DFT results

β-Si3N4(0001) surface with 6.0 NH2/nm² and 6.0 NH/nm², reaction N-H* + In(NMe2)3 → N-In(NMe2)2* + HNMe2 (first ligand exchange), lateral cell size 1.50 nm² / RPBE//r2SCAN+rVV10 (remark: r2SCAN+rVV10 missed its lab check on barriers) / E(TS) − E(adsorbed reactants) 0.50 eV / transition-state energy relative to the separated reactants 0.68 eV / reverse activation energy relative to the adsorbed products 0.85 eV / effective barrier with desorption included (largest climb from any state to a later one along the reaction path) 0.68 eV
Ruddlesden-Popper Sr4Ti3O10 with 2 Sn for Ti in 2 formula units, lowest arrangement found, stress-free, space group Cmce / r2SCAN+rVV10 (remark: not checked against measurements; the Ruddlesden-Popper cell can't hold tilts that may lower it; functionals give different space groups) / O weight at the valence band maximum (VBM) 0.98 / Ti contribution to the conduction band minimum 0.95